Simulation summary

| crystal | symmetry | system | functional | remark | E_vac − E_F [eV] |
|---|---|---|---|---|---|
| Ag3ZnIn3 | P63/mmc | (0001) surface, 11.1 Å film | r2SCAN+D3(BJ)-ATM | - | 4.2 |
| BaMg2Ag2Ga2 | R-3m | (10-11) surface, 11.6 Å film | HSE06 | - | 3.4 |
| LuCuAs2 | P4/nmm | (100) surface, 3.8 Å film | vdW-DF | doubtful | 4.3 |
| ScTiSnN | P63mc | (11-20) surface, 7.9 Å film | LDA | - | 3.3 |